Computed values

| Formula | Space group | Case | measured | Method | Remark | Result |
|---|---|---|---|---|---|---|
| Ga3AlPBi3 | #8 | - | - | AM05 | doubtful | electronic density of states near the Fermi level (within about 0.2 eV) 0.065 states/eV per atom |
| AgLiH2O2 | #6 | - | - | DFT (PBE) | doubtful: it includes the strain energy of another functional's geometry | ΔHf -0.9 eV atom⁻¹ |
| YAg2Al3 | #191 | - | - | DFT (PBEsol) | - | V/N 19 Å³/atom |
| Ni3Si | Pm-3m | at 2.5 GPa | - | revPBE | - | V/N 11 Å³/atom |
| Ti4S3SeTe4 | P3m1 | - | - | rev-vdW-DF2 | - | density 5.119 g cm⁻³; nearest-neighbor distance averaged over all atoms 2.556 angstrom; unit-cell edge length a 3.578 angstrom; unit-cell edge length c 25.66 angstrom; mean bond length between the Ti site and its 6 nearest neighbours 2.616 angstrom |
| Ru3Sb | #221 | - | - | DFT (PBEsol) | - | lowest zone-center optical phonon frequency (negative if imaginary) 76.00 1/cm |
| Ga3Al2N4As | #160 | - | - | DFT (PBE) | doubtful | electronic density of states near the Fermi level (within about 0.2 eV) 0.123 states/eV per atom |
| Se | #51 | +3% isotropic strain within the (001) plane | unstrained Se (phase not stated): density 4.79 g/cm³ (at STP) | r2SCAN+D3(BJ) | - | unit-cell edge length a 8.532 angstrom; cell parameter along the b axis 2.781 angstrom; unit-cell edge length c 4.071 angstrom; density 5.431 g cm⁻³; nearest-neighbor distance averaged over all atoms 2.624 angstrom; shortest bond length from Se to its first coordination sphere 2.624 angstrom |
| Hf3ZrO8 | #38 | -1% uniaxial strain parallel to [001] | - | DFT (PBE) | - | unit-cell edge length a 3.601 angstrom; cell parameter along the b axis 7.200 angstrom; unit-cell edge length c 10.38 angstrom; density 9.314 g cm⁻³; nearest-neighbor distance averaged over all atoms 2.070 angstrom; shortest bond length from O to its first coordination sphere 2.066 angstrom |
| K2TeBr6 | Fm-3m | at 2 GPa | - | SCAN | - | computed minimum direct band gap 2.081 eV |
| α-MnSO4 | - | - | - | LDA+U | - | net magnetic moment μ 0.8 μ_B/atom |
| ScCl | #166 | at the lattice parameters of YCl | - | r2SCAN+D3(BJ) | - | nearest-neighbor distance averaged over all atoms 2.623 angstrom; mean bond length between the Sc site and its 3 nearest neighbours 2.623 angstrom |
| GeSi3O8 | Fmm2 | at 6 GPa | - | HSE06@PBE | - | computed minimum direct band gap 6.882 eV |
| Ba2CrSeO6 | Fm-3m | - | - | r2SCAN meta-GGA | - | computed band gap on the k-point mesh, which may exceed the true gap (0 if below 0.1 eV) 0.00 eV |
| fluorite CdF2 | #225 | - | - | RPBE | - | lowest zone-center optical phonon frequency (negative if imaginary) 172.7 1/cm |
| PbZn2PBi | #99 | - | - | PET-OMAD-S (machine-learned potential) | - | lowest zone-center optical phonon frequency (negative if imaginary) 24.88 1/cm |
| CsSb2Se4 | #2 | +3% (001) biaxial strain, out-of-plane dimension fixed | - | r2SCAN meta-GGA | - | computed minimum direct band gap 1.471 eV |
| WRe | #65 | +1% isotropic strain within the (100) plane | - | DFT (PBEsol) | - | unit-cell edge length a 3.081 angstrom; cell parameter along the b axis 4.480 angstrom; unit-cell edge length c 4.439 angstrom; density 20.06 g cm⁻³; nearest-neighbor distance averaged over all atoms 2.702 angstrom; shortest bond length from W to its first coordination sphere 2.702 angstrom |
| Co2NiCu | #187 | - | - | SevenNet-0 (machine-learned potential) | - | lowest zone-center optical phonon frequency (negative if imaginary) 80.88 1/cm |
| AlTaO4 | C2/m | -0.5% uniaxial strain along [010] | - | DFT (PBE) | - | hole effective mass mh* harmonically averaged over directions 2.857 mₑ; E_strain 0.305 meV per atom; uniaxial stress (tension positive) -1.403 GPa |
| Hf2CoPt3Si4 | P-4m2 | +4.5% biaxial strain in the (001) plane | - | DFT (PBE) | - | V/N 16 Å³/atom |
| WMo3SeTe7 | #6 | uniaxially strained by +1% along [100], zero transverse strain | - | PBE+D3(BJ) | - | electronic density of states near the Fermi level (within about 0.4 eV) 0.356 states/eV per atom; E_strain 1.050 meV per atom; uniaxial stress (tension positive) 1.492 GPa |
| VSeS | #187 | at the lattice parameters of WSeS | - | r2SCAN meta-GGA | - | net magnetic moment μ 0.3 μ_B/atom |
| IrCo5 | #38 | P = 3 GPa | - | DFT (PBEsol) | - | net magnetic moment μ 1.3 μ_B/atom |